bare Ru(0001), reaction HfCp2Me2 → C12H15Hf* + H* (by C-H scission; HfCp2Me2 = bis(cyclopentadienyl)dimethylhafnium) at a full inhibitor layer of butanal (bound by butanal → C4H7O* + ½ H2; 3.8 per nm²), less one molecule per cell,, 1.57 nm² cell | r2SCAN+rVV10 (remark: an unconfirmed saddle) | Bader charge of the reacting Ru atom at the transition state 0.12 e | Bader charge of the reacting C atom at the transition state -0.29 e | Bader charge of the reacting H atom at the transition state -0.01 e
Ru(0001) surface covered by disordered RuO2 with 3.8 OH/nm² (Ru native-oxide model), reaction Hf(NMe2)4 → C8H23HfN4* + H* (by C-H scission; Hf(NMe2)4 = tetrakis(dimethylamido)hafnium) at a full inhibitor layer of butanethiol (bound by BuSH + OH* → C4H9S* + H2O; 3.8 per nm²), 1.57 nm² cell | r2SCAN+rVV10 (remark: an unconfirmed saddle; its electronic state is in doubt; one patch of a glass that a learned potential made) | Bader charge of the reacting Ru atom at the transition state 1.04 e | Bader charge of the reacting O atom at the transition state -1.01 e | Bader charge of the reacting C atom at the transition state 0.24 e | Bader charge of the reacting H atom at the transition state 0.41 e